First-principles data

r²SCAN run on In2BiP (P-4m2) finished: bulk modulus = 47 GPa
PET-OMAD-S (machine-learned potential) run on Ta2WCN2 (Pm) finished: bulk modulus = 309 GPa
vdW-DF-C09 run on LiSnSb (P3m1) (remark: doubtful: it relaxed to a cell whose proportions differ from the given one's by over 8%) finished: bulk modulus = 27 GPa
MACE-MPA-0 (machine-learned potential) run on magnesium selenate (I-4) finished: bulk modulus = 14 GPa
HSE06 run on Na2ScPS4 (P2/m) finished: bulk modulus = 57 GPa
PBEsol run on Ba2Sr2Li3AgAs4 (Imm2) finished: bulk modulus = 44 GPa
PBEsol run on YScZnIn (F-43m) finished: bulk modulus = 72 GPa
PBEsol run on BaFeAsO6 (P312) (remark: not the ground state) finished: bulk modulus = 111 GPa
HISS run on AuPd2Zn (P4/mmm) (remark: doubtful: it relaxed to a cell whose proportions differ from the given one's by over 8%) finished: bulk modulus = 153 GPa
PET-OMAD-S (machine-learned potential) run on Zr2TiRh9 (P-3m1) finished: bulk modulus = 219 GPa
PBEsol run on TiNbV4 (F-43m) finished: bulk modulus = 179 GPa
PBEsol run on TaV3CN3 (P4mm) finished: bulk modulus = 328 GPa